Calculated properties

1. CaMgW$_{4}$O$_{10}$ in Amm2, using the CaMgV$_{4}$O$_{10}$ cell parameters: r2SCAN+rVV10 density of electronic states g(E) within roughly 0.4 eV on either side of the Fermi level 0.257 states/eV per atom